Simulation summary

We ran LAK on r2SCAN geometries on an O atom (bonded to 1 In and 3 Zn; 3.85 Å from the defect) at interstitial H (charge +1; as a hydroxyl; nearest metals Zn at 2.4 Å, In at 2.6 Å, Zn at 2.7 Å, In at 2.7 Å and In at 2.8 Å) in amorphous In-Zn oxide (In:Zn = 5:1) (remark: such values missed their lab check; a learned potential made the glass; the sign means little, as η is near 1) and found that its C_Q (e²qQ/h) of ¹⁷O is -2.72 MHz.

When the ligand transfer F* + AlCl(CH3)2 → CH3* + AlFCl(CH3), which hands CH3 to a top Y atom (originally bonded to 3 O and 3 F) on fluorinated Y2O3(111) surface of the bixbyite phase at a F coverage of 3.1 nm⁻² (A = 1.94 nm² per surface cell) is calculated with HSE06-D3(BJ)//r2SCAN+rVV10 (remark: not checked against measurements; the ligand ends on another atom), the reaction energy ΔE = E(separated products) − E(separated reactants) is 0.86 eV.

When an O atom (bonded to 3 In and 1 Ga; 3.11 Å from the defect) at interstitial H (charge -1; as a hydroxyl; nearest metals Ga at 2.3 Å, Ga at 2.4 Å, In at 2.8 Å, In at 3.0 Å and In at 3.1 Å) in amorphous In-Ga oxide (In:Ga = 3:1) is calculated with r2SCAN (remark: not checked against measurements; a learned potential made the glass; it may ionize in a larger cell; metals trap two of the electrons, and in HSE06 such forms are almost never as stable as charge +1; without the cell's charged background, about 0.2 eV higher per unit of positive charge; with the core hole its sign may differ), the O 1s binding energy shift in the initial-state approximation, relative to the O mean in the pristine film is -0.13 eV and the initial-state chemical shift of the O 1s XPS binding energy from the same atom's defect-free value is 0.01 eV.

When a 3-atom Cu cluster on CH3-terminated Si(111), with one CH3 per top-layer Si atom (most stable structure located, not reacted with the substrate) is calculated with PBEsol (remark: the same calculation in r2SCAN+rVV10 missed its lab check; may include a change of the surface itself; an atom lies within the surface; the lowest form lies wholly beneath the top layer; a much lower form may have been missed; rests on an intact structure that is metastable against reacting with the surface; the flat form may be barely stable, or a saddle; the flat form isn't level), the E/atom above the bulk metal is 1.37 eV and the Eb/n relative to isolated gas-phase atoms (positive = bound) is 2.70 eV.

We ran r2SCAN+rVV10 on one triplet O2 molecule in a-GeSe2 (at rest in the deepest energy well of a single cell, centered 3.39 Å from the closest atom of the undisturbed matrix, with a closest contact of 3.38 Å between O and Se) (remark: a learned potential made the glass; the search can miss sites where the gas takes an electron or reacts) and found that its highest harmonic eigenfrequency of the guest with the glass immobilised is 1610 cm-1, its harmonic vibrational frequency of the guest's 2nd highest mode with the glass atoms frozen is 90 cm-1, its 3rd highest guest harmonic frequency in the frozen-host approximation is 80 cm-1, its ω_harm of the guest (4th highest mode, fixed host) is 70 cm-1, its ω_harm of the guest (5th highest mode, fixed host) is 40 cm-1 and its ω_harm of the guest (6th highest mode, fixed host) is 40 cm-1.

We ran PBEsol on HSE06 geometries on the sulfur–hafnium complex (S_O–Hf_Si) in alpha-quartz SiO2 (charge +1, spin 1/2, about C1 symmetry, nucleus: O with 2 Si at 1.60 to 1.62 Å, 3.05 Å from the atom with the most spin, the lower in isotropic coupling's size of 2 such) and found that its isotropic ¹⁷O HFCC is -0.89 MHz, its uniaxial hyperfine constant b of the oxygen-17 nucleus (A∥ = a + 2b) is -5.44 MHz, its ¹⁷O nuclear quadrupole coupling e²Qq/h is -4.96 MHz and its atomic spin population (Voronoi partitioning) is 0.033 electrons.

When iridium hopping between interstitial positions in Co1 Si2 (Fm-3m, #225) is calculated with optB86b-vdW on r2SCAN geometries (remark: not checked against measurements), the Em (3D) is 2.84 eV and the dissolution energy of Ir at the rate-limiting saddle point (reference: bulk iridium) is 2.34 eV.

When one adsorbed Hf atom on an Ir(100) substrate is calculated with transition-state theory on r2SCAN+rVV10 (remark: this method missed its lab check on barriers), the jump rate per path along the easiest diffusion direction at 25 °C is 2e-10 s⁻¹, the jump rate per path along the easiest diffusion direction at 100 °C is 5.3e-06 s⁻¹, the jump rate per path along the easiest diffusion direction at 250 °C is 0.59 s⁻¹ and the jump rate per path along the easiest diffusion direction at 400 °C is 370 s⁻¹.

When an ordered alloy with Te substituting for 1 of 16 W atoms in W (Im-3m, #229) (uncharged W15Te ordered cell, symmetry Pm-3m) is calculated with RPBE, the mean lattice parameter ⟨a⟩ (host-cell basis) is 3.212 Å.

When an aluminum interstitial in wurtzite AlN (P6_3mc, #186) (total spin moment of 1 μB in the 0 charge state and 0 μB in the -1 charge state, with a metastable structure in the 0 charge state) is calculated with HSE06 (remark: such values missed their lab check), the emission linewidth at 0 K for hole capture by the -1 charge state is 0.43 eV.

When cubic BN (F-43m) with a 6.25% C fraction on the N sublattice (5.3×10²¹ cm⁻³) (non-SOC calculation, ordered array of neutral impurities, host at its undoped r2SCAN lattice constants) is calculated with TASK on r2SCAN geometries (remark: not checked against measurements), the spectral weight of the unfolded band at the Fermi surface is 65 %, the relative C weight in the band's Fermi-surface states is 18 % and the host band weight on the substitution site before doping (at the Fermi surface) is 5.3 %.

When CH4 adsorbed on Al-terminated γ-TiAl(110) precovered with 10.2 CH3 per nm² (lateral cell area: 1.37 nm²) is calculated with rev-vdW-DF2 (remark: the surface itself rearranges; the layer rearranges into a lower form than its reference; may include a further rebuilding of the surface), the q_Bader(ads) is -0.01 e, the adsorbate-induced work function change is -0.01 eV and the top harmonic vibrational frequency of the adsorbed species is 3058 cm-1.